{"compound": "Sc6RuTe2", "space_group": "P-62m", "system": "-2.25% uniaxial strain along [1-100]", "method": "GGA-PBEsol", "calculated energy gap [eV]": 0.00}
{"compound": "intermetallic Ir3RhAl4", "space_group": "P2/m", "method": "DFT-LDA", "mean density of states in a window of roughly ±0.2 eV centred on EF [states/eV per atom]": 0.514}
{"compound": "ordered In0.5Ga0.5Bi", "space_group": "C2/m", "method": "LAK", "mean density of states in a window of roughly ±0.2 eV centred on EF [states/eV per atom]": 0.305}
{"compound": "ordered Cd0.2Zn0.8Se0.6Te0.4", "space_group": "Cm", "system": "(001) biaxial strain, ε∥ = +1.6%, ε⊥ = 0", "method": "r2SCAN meta-GGA", "electron band mass [mₑ]": 0.11}
{"compound": "SrPbW2S8 (strontium lead tungsten sulfide)", "space_group": "I-4", "method": "HSE06 hybrid DFT", "electron band mass [mₑ]": 1.44}
{"compound": "Al3NiPdPtZr3", "space_group": "P-62c", "method": "PBEsol+DMFT", "largest lasting magnetic moment of any d shell in the paramagnetic regime [μB]": 0.021, "max. d-shell μ_inst [μB]": 0.983, "quasiparticle mass enhancement": 1.026}
{"compound": "Mn4RuGe (manganese ruthenium germanide)", "space_group": "Cmmm", "method": "GGA-PBEsol", "remark": "doubtful", "E_form [eV per atom]": -0.02}
{"compound": "intermetallic CuNi5Mn2", "space_group": "I4/mmm", "method": "MACE-MPA-0 (machine-learned potential)", "lowest q = 0 optical phonon frequency ν_opt (minus sign if imaginary) [cm⁻¹]": 104.9}
{"compound": "AsCe2Cl2I", "space_group": "P4mm", "method": "GGA-PBEsol", "magnetic moment per atom [μB per atom]": 0.30}
{"compound": "intermetallic TiAgGa", "space_group": "P6_3/mmc", "system": "biaxially strained by +1% in the (0001) plane", "method": "GGA-PBEsol", "remark": "doubtful", "ΔE vs. the undeformed cell [meV per atom]": 2.384}
{"compound": "intermetallic Au3Pd7", "space_group": "C2/m", "method": "GGA-PBEsol", "cell volume per atom [Å^3/atom]": 15.3}
{"compound": "PtNb2S4Se2", "space_group": "C2/m", "system": "-1.2% biaxial strain in the (010) plane", "method": "HSE06+D3(BJ)", "mean density of states in a window of roughly ±0.2 eV centred on EF [states/eV per atom]": 0.129}
{"compound": "K2NaUI6 (potassium sodium uranium iodide)", "space_group": "Fm-3m", "method": "HSE06 hybrid DFT", "magnetic moment per atom [μB per atom]": 0.30}
{"compound": "intermetallic CoNi3", "space_group": "I4/mmm", "method": "GGA-PBEsol", "elastic stiffness constant C33 [GPa]": 331.2, "elastic stiffness constant C44 [GPa]": 163.3, "Poisson's ratio (Hill)": 0.284, "longitudinal acoustic velocity (polycrystalline average) [km s⁻¹]": 6.453, "vt (polycrystal) [km s⁻¹]": 3.543, "θD^el [K]": 538.9}
{"compound": "Hg2S2SnTe", "space_group": "I4/mmm", "method": "EV93", "mean density of states in a window of roughly ±0.2 eV centred on EF [states/eV per atom]": 0.249}
{"compound": "GaB4As3PSb", "space_group": "P1", "system": "-2% biaxial strain in the (100) plane", "method": "r2SCAN meta-GGA", "cell volume per atom [Å^3/atom]": 15.1}